Computed values

an O vacancy near the interface of orthorhombic Hf0.5Zr0.5O2(100) on amorphous Al2O3, 2.1 Å into the orthorhombic Hf0.5Zr0.5O2 from interface 1, at a site bonded to 2 Hf + 1 Zr
functional: r2SCAN
remark: one site in one model; one charge is only metastable; the same calculation in HSE06 missed its lab check
CTL (0/-1) relative to the o-Hf0.5Zr0.5O2 VBM: 4.66 eV
CTL (0/-2) relative to the o-Hf0.5Zr0.5O2 VBM: 4.51 eV

near-interface V_O–F defect in the o-Hf0.5Zr0.5O2(100)/a-SiO2 stack, at a depth of 5.9 Å in orthorhombic Hf0.5Zr0.5O2, measured from interface 1
functional: HSE06
remark: one site in one model; this method missed its lab check
CTL (+1/0) relative to the o-Hf0.5Zr0.5O2 VBM: 5.16 eV